Calculated properties

1. CdZnSe$_{2}$(110) surface (I$\bar{4}$2d): the study of adsorption in HSE06 (starting from r²SCAN+rVV10's structures) HSE06 adsorption energy of O 2.58 eV, HSE06 adsorption energy of S 0.97 eV, E$_{ads}$(O) − E$_{ads}$(S) (HSE06) 1.60 eV
2. Hg$_{3}$CdTe$_{4}$(110) surface (P$\bar{4}$3m): the study of adsorption in HSE06 (starting from r²SCAN+rVV10's structures) HSE06 adsorption energy of O 2.32 eV
3. TiNb$_{3}$C$_{4}$(201) surface (Cmmm): the study of adsorption in HSE06 (starting from r²SCAN's structures) HSE06 adsorption energy of O 0.607 eV
4. Cu$_{2}$CdSnSe$_{2}$S$_{2}$(100) surface (C2), slab: large: the study of adsorption in HSE06 (starting from r²SCAN+rVV10's structures) HSE06 adsorption energy of O 2.63 eV, HSE06 adsorption energy of S 1.30 eV, E$_{ads}$(O) − E$_{ads}$(S) (HSE06) 1.332 eV
5. Ga$_{8}$SbAs$_{7}$(110) surface (F$\bar{4}$3m): the study of adsorption in HSE06 (starting from r²SCAN's structures) (remark: on one of two sides that nearly tie) HSE06 adsorption energy of O 1.10 eV, HSE06 adsorption energy of S 0.10 eV, E$_{ads}$(O) − E$_{ads}$(S) (HSE06) 1.00 eV
6. InTi$_{3}$N$_{2}$(10$\bar{1}$0) surface (P6$_{3}$/mmc): the study of adsorption in HSE06 (starting from r²SCAN's structures) HSE06 adsorption energy of O -1.649 eV
7. Cu$_{3}$Ag$_{4}$(0001) surface (R$\bar{3}$m): the study of adsorption in HSE06 (starting from r²SCAN's structures) HSE06 adsorption energy of O 2.76 eV, HSE06 adsorption energy of OH 0.91 eV, HSE06 adsorption energy of O relative to that of OH 1.86 eV